DFT results

L12 TaCo3 (space group Pm-3m), Cr substituting for Ta, 1 in 8; r2SCAN meta-GGA; energy of substitution 1.77 eV
(101) tetragonal Sc₂HfIn₃ surface (space group P4/mmm, tetragonal), 12.2 Å thin film; r2SCAN+D3(BJ)-ATM; DOS within ~0.2 eV of EF 0.780 states/eV per atom
(112̄0) rhombohedral CdInPSe surface (space group R3m, rhombohedral), 4.2 Å thin film; vdW-DF (remark: doubtful: it includes the strain energy of another functional's geometry); surface formation energy 0.41 J/m2
double perovskite Ba₂CoMoO₆, W atom occupying a Mo lattice site, 1/4 substitution; vdW-DF-cx; DOS within ~0.4 eV of EF 0.337 states/eV per atom; spin polarisation in the vicinity of the Fermi level -89.78 %; net μ_spin per cell 12 Bohr magnetons; max. atomic spin moment ms 2.558 Bohr magnetons
RbY2TlS4 (space group P-6m2), (11-20) surface, 10.0 Å film; r2SCAN meta-GGA; ionization energy 4.40 eV
rhombohedral PtAgBi₂O₆ (space group R3, rhombohedral); HSE06 hybrid DFT (remark: doubtful: the average over energy may be far from the value at the Fermi level itself, and can even change the other way); DOS within ~0.4 eV of EF 0.232 states/eV per atom
orthorhombic Ca₆HfSe₅S₃ (space group Fmm2, orthorhombic); HSE06 hybrid DFT; calculated bandgap energy 2.94 eV
SrGa2S4 (space group I422); DFT (PBEsol); calculated bandgap energy 2.61 eV [measured: SrGa2S4 (orthorhombic, Fddd): band gap 4.4 eV]
hexagonal TiCrIr₆ (space group P6̄m2, hexagonal), neutral C interstitial, 24 atoms per supercell; optB88-vdW; DOS within ~0.4 eV of EF 0.646 states/eV per atom
monoclinic CsK₂HSe₂O₈ (space group Cm, monoclinic); AM05 (remark: doubtful: the cells may differ in a second way, such as a distortion that only some of them made, so their differences needn't come from the stated change); calculated bandgap energy 3.93 eV
triclinic NaLiMnS₂ (space group P1, triclinic); DFT (PBEsol) (remark: doubtful: it relaxed to a cell whose proportions differ from the given one's by over 8%); max. atomic spin moment ms 3.900 Bohr magnetons
(112̄0) trigonal TaMoN₂ surface (space group P3̄m1, trigonal), 7.2 Å thin film; r2SCAN meta-GGA; surface formation energy 2.67 J/m2
(001) monoclinic CuGaOS surface (space group P2₁/c, monoclinic), 14.7 Å thin film; HLE16; ionization energy 6.50 eV
tetragonal Ta₃Nb₃In₂ (space group I4mm, tetragonal); r2SCAN meta-GGA; atomic volume 18.8 Å³ per atom
CdNiF₄, (010) surface slab, ~10 Å thick ({110} of the parent tetragonal lattice), outermost F replaced by H; HSE06 hybrid DFT (remark: doubtful); calculated bandgap energy 1.72 eV
tetragonal Ca₂CuGa₃Al₄ (space group P4̄m2, tetragonal); HISS; DOS within ~0.4 eV of EF 0.206 states/eV per atom
monoclinic VB₂F₈ (space group C2/m, monoclinic), neutral native B interstitial, 33-atom host supercell, chemical potentials taken from the elemental phases; r2SCAN+D3(BJ); formation enthalpy 3.37 eV
Li2RaGeSe4 (space group I-42m), neutral Se vacancy, 32-atom cell, from the pure elements; DFT (PBEsol); formation enthalpy 1.92 eV
cubic CoPtZn₂ (space group Fm3̄m, cubic), Cu atom occupying a Zn lattice site, 1/16 substitution; HSE06 hybrid DFT (remark: doubtful); spin polarisation in the vicinity of the Fermi level -12.70 %; net μ_spin per cell 13.62 Bohr magnetons; max. atomic spin moment ms 1.865 Bohr magnetons
monoclinic Cs₂Cd₂SnTe₄ (space group C2/m, monoclinic); DFT (PBEsol) (remark: without LO-TO splitting); top zone-centre optical mode 159 cm-1
(001) tetragonal PaCl₄ surface (space group I4₁/amd, tetragonal), 9.4 Å thin film; HISS; net spin moment 0.20 μB per atom
(110) tetragonal HfZrGa₂ surface (space group I4₁md, tetragonal), 8.1 Å thin film; HSE06 hybrid DFT; calculated bandgap energy 0.00 eV
rhombohedral SrCdAsI (space group R3̄m, rhombohedral), 2D sheet, layer count 1; rVV10; cleaving energy 0.24 J/m2
full-Heusler FeCo₂Ge, Ag atom occupying a Fe lattice site, 1/8 substitution; r2SCAN meta-GGA; DOS within ~0.4 eV of EF 0.287 states/eV per atom; net μ_spin per cell 41.02 Bohr magnetons; max. atomic spin moment ms 3.086 Bohr magnetons